Calculated properties

crystal & space group & case & method & result \\
\hline
ZnSrSi & P-6m2, #187 & - & revTPSS & net spin moment 0.00 Bohr magnetons per atom \\
Ti3LiO4 & P-31m, #162 & - & r²SCAN & ΔEf -2.72 eV per atom \\
Hg2Ta3Hf4B12 & P-3m1, #164 & - & r²SCAN & ΔEf -0.78 eV per atom \\
TaAu2AgTe4 & P-42m, #111 & - & HSE06 with spin-orbit coupling & Eg,dir − Eg (HSE06+SOC) 0.44 eV; decrease in the HSE06 bandgap on including SOC 0.13 eV \\
ThCo5 & P6/mmm & - & r²SCAN & D_calc 10.31 g/cm³; cohesive energy 4.96 eV per atom; electronic DOS g(EF) 0.92 per eV per atom \\
KBa2Au4 & I-42d & - & r²SCAN & shear modulus of elasticity 5 GPa; Young's modulus of elasticity 15 GPa \\
LaGdO3 (lanthanum gadolinium oxide) & Pnma, #62 & (110) surface & r²SCAN & surface energy 1.17 J/m^2 \\
ThSiO4 & I41/a & (001) surface & r²SCAN & E_vac − E_VBM 6.81 eV \\